DFT results

As2Ga3InSb2 (No. 6) by LMBJ → calculated energy gap 0.44 eV
strontium dioxide (No. 71), -1% uniaxial strain along [100] by MACE-MPA-0+D3(BJ) (machine-learned potential) → strain energy 0.452 meV atom⁻¹, tension-positive uniaxial stress -0.951 GPa
Al4BrClI2Te4 (No. 1) by GW (G0W0@r2SCAN) → calculated minimum direct band gap 3.754 eV
Ga2La3 (No. 139) by AM05 → V/N 27.2 Å3/atom
BeMgP4Sn2 (No. 121), on the lattice of BeMgSn2As4 by PBE0 → calculated energy gap 1.83 eV
Na3Ag2AuF6 (C2/m), -0.8% biaxial strain in the (001) plane by r2SCAN → strain energy 0.334 meV atom⁻¹, half-trace of the in-plane stress tensor (compression negative) -0.464 GPa
Ge2InO7Sc (No. 5) by r2SCAN+D3(BJ) (remark: doubtful: it includes the strain energy of another functional's geometry) → E_form -2.33 eV/atom
Ba2IrO4 (No. 139), -1% uniaxial strain along [110] by r2SCAN → softest optical mode frequency at q = 0 (negative if unstable) 94.10 cm⁻¹
SScTi (No. 129) by PBEsol → bare c-axis plasma frequency ωp,c 2.950 eV, direction-averaged ρλ 13.39 10⁻¹⁶ Ω m², ρλ perpendicular to the c-axis 12.26 10⁻¹⁶ Ω m², ρλ product along [001] 16.42 10⁻¹⁶ Ω m², Poisson's ratio (Voigt–Reuss–Hill average) 0.274
Ga4NP2Sb (No. 156) by MACE-MPA-0 (machine-learned potential) → V/N 20.4 Å3/atom
Hg2Mg3ZnS6 (Cm) by PBEsol → incompressibility 61 GPa
TiGeO4 (I-4m2), +1.2% biaxial strain in the (001) plane by PBEsol → strain along the (001) plane normal -1.330 %
Zr2AlC (R3m) by SevenNet-0 (machine-learned potential) → V/N 17.6 Å3/atom
YRhCuZn (F-43m) by SevenNet-0 (machine-learned potential) → incompressibility 100 GPa
In2N4SnZn (No. 82), +2.25% shear strain between [100] and [001] by r2SCANh → calculated minimum direct band gap 0.668 eV
Hf3Se2 (No. 139) by HSE06+D3(BJ) → softest optical mode frequency at q = 0 (negative if unstable) 82.88 cm⁻¹
MoV6W3 (No. 38), on the lattice of Nb6MoW3 by HISS → density of states N(E) averaged over approximately EF ± 0.2 eV 0.896 states/eV per atom
Br2LiO4Sb3 (No. 38) by SevenNet-l3i5+D3(BJ) (machine-learned potential) → softest optical mode frequency at q = 0 (negative if unstable) 59.90 cm⁻¹
AlMnPb (No. 107) by PBEsol → calculated energy gap 0.00 eV
AgCuIn4 (P4/mmm) by r2SCAN+D3(BJ) → density of states N(E) averaged over approximately EF ± 0.2 eV 0.327 states/eV per atom
AuInTe2 (No. 1), -1.6% biaxial strain in the (001) plane by DSH → calculated minimum direct band gap 1.782 eV
AsTeY2 (No. 160) by SevenNet-0 (machine-learned potential) → C44 31.35 GPa, Poisson's ratio (Voigt–Reuss–Hill average) 0.311, speed of sound (longitudinal, polycrystalline) 4.113 km/s, polycrystalline transverse sound velocity 2.154 km/s, θD from the mean sound velocity 238.0 K
NbSiTa (No. 69) by PET-OMAD-S (machine-learned potential) → Hill shear modulus 74.08 GPa, isotropic Young's modulus in the Voigt–Reuss–Hill (VRH) scheme 194.3 GPa, Poisson's ratio (Voigt–Reuss–Hill average) 0.311, speed of sound (longitudinal, polycrystalline) 5.075 km/s, polycrystalline transverse sound velocity 2.656 km/s, θD from the mean sound velocity 351.7 K
Co2GeZn2 (No. 164), -0.8% uniaxial strain along [11-20] by MACE-MPA-0 (machine-learned potential) → strain energy 0.376 meV atom⁻¹, tension-positive uniaxial stress -1.083 GPa
β-Al2TiO5 (Cmcm) by PBEsol → low-frequency dielectric constant 14.0
PtRuTi (No. 194) by PET-OMAD-S (machine-learned potential) → V/N 14.5 Å3/atom
MoN2V (No. 58) by PBEsol (remark: without LO-TO splitting) → highest optical phonon frequency at Γ 707 cm⁻¹
BaMgN2Rh2 (No. 123), on the lattice of CaMgRh2N2 by r2SCAN → softest optical mode frequency at q = 0 (negative if unstable) -73.83 cm⁻¹
InPtTi6 (No. 200) by PET-MAD-S 1.6 (machine-learned potential) → softest optical mode frequency at q = 0 (negative if unstable) 105.9 cm⁻¹
rhombohedral boron monosulfide by r2SCAN+D3(BJ) → softest optical mode frequency at q = 0 (negative if unstable) 212.3 cm⁻¹, directionally averaged lattice thermal conductivity κL at room temperature 153.2 W m-1 K-1, κL perpendicular to c at room temperature 226.5 W m-1 K-1, lattice thermal conductivity κL along c at room temperature 6.473 W m-1 K-1, directionally averaged lattice thermal conductivity at room temperature without isotope scattering 170.8 W m-1 K-1
AlCr2Mn3 (No. 123) by HSEsol → calculated energy gap 0.00 eV
GaO3Sc (No. 161) by r2SCAN (remark: without LO-TO splitting) → highest optical phonon frequency at Γ 664 cm⁻¹